DFT results

At the HSE06 level, a substitutional Pd impurity at the Si site in 3C-carborundum (remark: less sure for a partly filled d or f shell) shows a (+/2+) defect level above the top of the valence band of 0.50 eV, a (+/2+) defect level below the bottom of the conduction band of 1.73 eV, a (0/+) defect level above the top of the valence band of 1.02 eV, a (0/+) defect level below the bottom of the conduction band of 1.21 eV, a (−/0) defect level above the top of the valence band of 1.55 eV and a (−/0) defect level below the bottom of the conduction band of 0.68 eV. According to PBEsol at r2SCAN's lattice, an O self-interstitial complexed with a substitutional Si impurity at the Ga site in monoclinic indium gallium zinc oxide in P2/m, #10 (Ga and Zn ordered in rows, charge +1, C1 but nearly Cs symmetry, local vibrational mode: the 3rd highest of 4) (remark: its lab check passed, but had no case like this) has an ω_harm of 766 cm^-1.